[HSE06 ΔSCF on r2SCAN geometries] amorphous InGaZnO₄ with a low mass density of 5.24 g cm⁻³, Ga atom (with a share of the trapped electrons; neighbours O at 1.85, 1.91 and 1.93 Å; nearest metal In at 2.60 Å; 2.54 Å from the defect) at interstitial H (charge -1; as a hydroxyl; nearest metals Ga at 2.5 Å, In at 2.6 Å, In at 2.8 Å, In at 2.8 Å and In at 3.1 Å) (remark: not checked against measurements; a learned potential made the glass; metals trap two of the electrons, and in HSE06 such forms are almost never as stable as charge +1; without the cell's charged background, about 0.2 eV higher per unit of positive charge): Ga 2p chemical shift in binding energy, referenced to the average of all Ga sites in the defect-free film = -0.16 eV